First-principles data

- TiFeRhSi in #216: r²SCAN nearest-neighbour bond length d(Fe–Si) 2.55 Å, nearest-neighbour bond length d(Ti–Fe) 2.55 Å, nearest-neighbour bond length d(Ti–Rh) 2.55 Å
- TlCaLaBr6 in #163: r2SCAN+rVV10 nearest-neighbour bond length d(Ca–Br) 2.89 Å, nearest-neighbour bond length d(La–Br) 2.94 Å, nearest-neighbour bond length d(Tl–Br) 3.28 Å
- Cu2CoF6 in #12: r2SCAN+U nearest-neighbour bond length d(Cu–F) 1.87 Å, nearest-neighbour bond length d(Co–F) 1.97 Å
- La2AuZn3 in #69: r²SCAN d_NN(Zn–Zn) 2.60 Å, nearest-neighbour bond length d(Au–Zn) 2.70 Å, nearest-neighbour bond length d(La–Zn) 3.23 Å, nearest-neighbour bond length d(La–Au) 3.24 Å
- Na3ScF7 in Cm: r²SCAN nearest-neighbour bond length d(Sc–F) 2.01 Å, nearest-neighbour bond length d(Na–F) 2.23 Å
- NH4Ho(SO4)2·H2O in P21/c: r²SCAN nearest-neighbour bond length d(H–O) 0.97 Å, nearest-neighbour bond length d(N–H) 1.02 Å, nearest-neighbour bond length d(S–O) 1.46 Å, nearest-neighbour bond length d(Ho–O) 2.27 Å
- AgSn2TeSe3 in #166: r2SCAN+rVV10 nearest-neighbour bond length d(Ag–Se) 2.57 Å, nearest-neighbour bond length d(Sn–Se) 2.78 Å, nearest-neighbour bond length d(Ag–Te) 2.85 Å
- ScTiTa2C4 in P2/m: r²SCAN nearest-neighbour bond length d(Ta–C) 2.19 Å, nearest-neighbour bond length d(Ti–C) 2.23 Å, nearest-neighbour bond length d(Sc–C) 2.27 Å